[MACE-MPA-0 (machine-learned potential)] In2SnGeTe4 (P-1, No. 2), P-1 order: average volume per atom = 30.4 Å³/atom
[PBE0] RbCuGeF6 (P312): theoretical energy gap = 3.85 eV